First-principles data

DLPNO-CCSD(T)/CBS//B3LYP-D4 plus ωB97M-V/SMD solvation run on F⁻ attack on a GeH₂F-SiH₃ cluster representing SiGe with Ge–Si bond rupture in aqueous medium, 3 further explicit waters, etchant at 1 mol/L, direct path with no adduct (remark: this method missed its lab check; ωB97M-V's barriers for Ge and SiGe are far above those from measured etch rates) finished: Gibbs energy barrier at 25 °C (largest rise from the reactants or any minimum reached first) = 159.5 kJ/mol, log10 of the Eyring rate per bond in s⁻¹ (25 °C, 1 mol/L of etchant) = -15.1